Simulation summary

At the PBEsol ΔSCF on r2SCAN+rVV10 geometries level, a surface W atom (bonded to H and 10 W, and to C of the adsorbate; level with the adsorbate-free surface's top heavy atom; one of 4 alike) beside the adsorbed product of the step AlMe2* → AlMe* + Me* (earlier: AlMe3 monomer dissociates at its bond to Me) on bare (110)-oriented tungsten surface (coverage 0.88 per nm²) (remark: its lab check passed, but had no case like this; the product may have lower forms) shows a core-level W 4f7/2 binding energy (from the Fermi level, calibrated to one measured line) of 31.26 eV and a core-level W 4f7/2 binding-energy shift (relative to the substrate's own line) of -0.13 eV.